Simulation summary

RPBE ΔSCF on r2SCAN+rVV10 geometries run on adsorbate-free W(110), surface W atom (bonded to 10 W, and to 2 O of the adsorbate; 0.1 Å above the adsorbate-free surface's top heavy atom) beside reacted RuO4 (split into Ru (on W) and 4 × O (on W)), coverage 0.88 × 10¹⁴ cm⁻² (remark: its lab check passed, but had no case like this; other products may be lower) finished: binding energy of the W 4f7/2 photoemission line (zero at the Fermi level, calibrated using one measured line) = 31.60 eV, binding energy offset of the tungsten 4f7/2 photoemission peak from the substrate's own peak = 0.21 eV